Within HSE06 on r2SCAN geometries, an extra Ba atom in porous OSG (SiCOH) with CH3:Si = 2:3 (charge state +2, EF at midgap, averaged over the lowest-energy site of each cell) (remark: not checked against measurements; the glass is a bond-switching model) is found to have a solution energy (against a free Ba atom) of -3.64 eV.
Within RPBE on r2SCAN geometries, a substitutional ruthenium impurity at the silicon site (RuSi) in NiSi2 in Fm-3m, No. 225 (Δμi ≤ 0 and vacancy E_f ≥ 0 as the only bounds on the rich limits, no limits from other compounds) (remark: not checked against measurements) is found to have a solution energy (Ni-rich, Ru from bulk Ru) of -0.31 eV and a solution energy (Si-rich, Ru from bulk Ru) of 0.16 eV.
Within PBEsol on r2SCAN geometries, an extra Ir atom in amorphous Y2O3 (charge +3, Fermi level at mid-gap, mean over cells' lowest sites) (remark: not checked against measurements; a learned potential made the glass; the glass settled further in some cells) is found to have a solution energy (against bulk Ir) of 2.87 eV and a solution energy (against a free Ir atom) of -5.50 eV.
A substitutional iron impurity at the carbon site (FeC) in HfC in Fm-3m, No. 225 was studied in r2SCAN (remark: not checked against measurements), where its solution energy (against bulk Fe and diamond) equals 5.91 eV.
A substitutional iron impurity at the titanium site (FeTi) in AlTi2C in P63/mmc, No. 194 was studied in r2SCAN (remark: not checked against measurements), where its solution energy (against bulk Fe and bulk Ti) equals 2.25 eV.
Within HSE06 on r2SCAN geometries, an extra La atom in amorphous GeO2 (charge +2, Fermi level at mid-gap, mean over cells' lowest sites) (remark: not checked against measurements; a learned potential made the glass) is found to have a solution energy (against a free La atom) of -9.68 eV.
Within r2SCAN+rVV10 on rescaled r2SCAN geometries, C trapped at a vacancy in Os in P63/mmc (C next to 5 Os, including the vacancy's formation, C taken from CH4 with release of H2) (remark: not checked against measurements) is found to have a solution energy (without zero-point energy) of 6.05 eV and a solution energy (with zero-point energy from r2SCAN) of 5.49 eV.
Interstitial hydrogen (H_i) in Ta4N3 in I4/mmm, No. 139 (most stable position, H coordination: 6 Ta, H source: H2(g)) was studied in PBEsol on rescaled r2SCAN geometries (remark: not checked against measurements), where its solution energy (without zero-point energy) equals -0.44 eV and its solution energy (with zero-point energy from r2SCAN) equals -0.44 eV.
B trapped at a vacancy of C in Ta2C in P-3m1 (B next to 6 Ta, including the vacancy's formation, B taken from B2H6 with release of H2, removed C referred to the pure element) was studied in PBEsol on rescaled r2SCAN geometries (remark: not checked against measurements), where its solution energy (without zero-point energy) equals 0.77 eV and its solution energy (with zero-point energy from r2SCAN) equals 0.47 eV.
Within r2SCAN+rVV10 on rescaled r2SCAN geometries, F bound to the Ti vacancy in TiRu in Pm-3m, No. 221 (F with 1 Ru and 4 Ti neighbors, one Ru having left its site to become an antisite on the Ti sublattice, including vacancy formation, F from HF with H2 as by-product, Ti chemical potential from pure Ti) (remark: not checked against measurements) is found to have a solution energy (without zero-point energy) of 5.06 eV and a solution energy (with zero-point energy from r2SCAN) of 5.01 eV.
Within r2SCAN+rVV10 on rescaled r2SCAN geometries, Br bound to the Mo vacancy in Mo3Si in Pm-3n, No. 223 (Br coordinated by 6 Mo and 3 Si, vacancy formation energy included, Br from HBr releasing H2, removed Mo referenced to elemental Mo) (remark: not checked against measurements) is found to have a solution energy (without zero-point energy) of 5.40 eV and a solution energy (with zero-point energy from r2SCAN) of 5.41 eV.
A substitutional osmium impurity at the silicon site (OsSi) in Ti3SiC2 in P63/mmc, No. 194 was studied in r2SCAN (remark: not checked against measurements), where its solution energy (against bulk Os and bulk Si) equals 1.03 eV.